## a-InGaZnO4 cooled at a rate of 270 × 10¹² K/s, H atom (neighbours Zn at 1.79 Å (which has 4 O); nearest O at 2.00 and 2.31 Å) with the most spin in its sphere at interstitial H (charge 0; as H on metal; nearest metals Zn at 1.8 Å, Ga at 2.3 Å, Zn at 2.4 Å, Ga at 2.5 Å and Ga at 3.3 Å)
r2SCAN results
remark: a learned potential made the glass; the structure isn't a minimum in HSE06; this form is never the stable one in HSE06
net s spin on the atom (in its PAW sphere): 0.259 electrons